Ta₄GeSi₇ in Pmm2, in the W₄GeSi₇ lattice by HISS -> density of states N(E) averaged over approximately EF ± 0.4 eV 0.205 states/eV per atom
Sc₃CoCu₂ in P2/m by DFT-HSE06 -> net magnetic moment μ 0.01 Bohr magnetons per atom
HfPdCuSi₂ in I4̄m2 by DFT-r2SCAN -> electrical resistivity at 300 K 16.4 uOhm cm
Zr₂Mg in I4/mmm by DFT-HSE06 -> heat of formation -0.01 eV per atom